Calculated properties

a-SiO2 with a free-OH surface coverage of 1.4 groups/nm², etch step (*O)3Si(OH) + HF(g) → (*O)2SiF(OH) + *OH (HF breaking the Si-O back bond, with a neighbouring group of the surface as the proton's relay), at the Si that starts bonded to O at 1.62, O at 1.64, O at 1.64 and O at 1.66 Å, whose 1.64 Å bond breaks, 1.45 nm² cell by RPBE//r2SCAN+rVV10 (remark: r2SCAN+rVV10 missed its lab check on barriers; one patch of a glass that a learned potential made; one site of one small amorphous model; other bonds change too; the surface is metastable, as it has a lower form) => E_act (adsorbed reactants → TS) 1.74 eV, barrier height relative to the separated reactants 1.56 eV, ΔE‡_rev 1.93 eV
non-crystalline Si3N4 with surface concentrations [NH2] = 4.3 nm⁻² and [NH] = 4.3 nm⁻², etch step (*N)2(*NH)Si(NH2) + HF(g) → (*N)2(*NH)SiF + NH3(g) (HF replacing NH2), at the Si that starts bonded to N at 1.71, N at 1.71, N at 1.81 and N at 1.85 Å, whose 1.71 Å bond breaks, 1.16 nm² cell by RPBE//r2SCAN+rVV10 (remark: r2SCAN+rVV10 missed its lab check on barriers; a proton is already shared or passed in the adsorbed state; its edge-sharing tetrahedra may be unusually reactive; one patch of a glass that a learned potential made; one site of one small amorphous model; other bonds change too; the surface is metastable, as it has a lower form) => E_act (adsorbed reactants → TS) 1.06 eV
germanium (100)-(2×1) surface, dimer dangling bonds each saturated by one H, reaction Ge-H* + InMe3 → Ge-Me* + InHMe2 (ligand's swap with surface hydrogen), 1.28 nm² cell by RPBE//r2SCAN+rVV10 (remark: not checked against measurements) => barrier height referenced to the adsorbed state 1.29 eV, transition state energy with respect to the isolated reactants 1.63 eV, reverse barrier from the adsorbed products 1.07 eV, overall barrier height, largest energy difference between any state and a later, higher one, counting desorption 1.63 eV
otherwise H-saturated Si(001)(2×1) containing rebonded SB steps, reaction CH3* + H* → CH4(g) (recombinative desorption) at the two atoms of the upper terrace's last dimer (Si-CH3 and Si-H), 4.73 nm² cell by r2SCAN+rVV10 (remark: this method missed its lab check on barriers; a bare dimer is flat rather than buckled in some state) => activation energy barrier (Ea) 2.85 eV, reverse barrier from the adsorbed products 1.13 eV